First-principles data

- shorted TiN/PbZr0.5Ti0.5O3/TiN ferroelectric capacitor (tetragonal P4mm film, all layers (001)-oriented), 17 cation planes thick, ending in PbO, ordered alloy, rock-salt TiN strained to fit the film, abrupt single-domain model: spin-polarized r2SCAN+rVV10 on geometries relaxed without spin (remark: the same calculation in HSE06 missed its lab check; the electrode is strained by up to 5.5%; sensitive to spin; a band edge is near the Fermi level in r2SCAN+rVV10, so carriers may spill into the film; electrons in the film probably pin an interface's barrier) electron barrier (interface that the polarization points away from) 0.03 eV, electron barrier (interface that the polarization points toward) 0.48 eV, hole barrier (interface that the polarization points away from) 2.76 eV, hole barrier (interface that the polarization points toward) 2.32 eV
- wurtzite-phase Zn0.67Mg0.33O(0001) layer between two tungsten (110) contacts held at the same potential, 8 layers of cations, ordered alloy, minority-cation zigzag chains, bcc W electrode at the film's in-plane lattice constant, monodomain: PBEsol on r2SCAN+rVV10 geometries (remark: the same calculation in HSE06 missed its lab check; the electrode is strained by up to 5.7%; an interface reacted; carriers spilled into the film in r2SCAN+rVV10, so barriers and fields reflect a pinned band edge, not the interface) electron barrier (interface that the polarization points away from) -0.76 eV, electron barrier (interface that the polarization points toward) -0.16 eV, hole barrier (interface that the polarization points away from) 2.37 eV, hole barrier (interface that the polarization points toward) 1.77 eV
- wurtzite-phase AlN(0001) layer between two platinum (111) contacts held at the same potential, 8 cation planes thick, fcc Pt strained to fit the film, abrupt single-domain model, with 1/3 H added for each outermost cation at its top interface, polarized toward the top interface: RPBE on r2SCAN+rVV10 geometries (remark: the same calculation in HSE06 missed its lab check; an electrode reconstructed) electron barrier (interface that the polarization points away from) 3.05 eV, electron barrier (interface that the polarization points toward) 2.93 eV, hole barrier (interface that the polarization points away from) 1.28 eV, hole barrier (interface that the polarization points toward) 1.39 eV
- polar Pca2_1 Hf0.5Zr0.5O2(001) slab between the Hf faces of two HfN(111) electrodes shorted together, abrupt monodomain MFM stack, ordered alloy of 8 cation layers, rs-HfN strained to the ferroelectric's lattice, P with respect to cubic fluorite: TASK on r2SCAN+rVV10 geometries (remark: the same calculation in HSE06 missed its lab check; the electrode is strained by up to 5.3%; the film became distorted at an interface) electron barrier (interface that the polarization points toward) 0.53 eV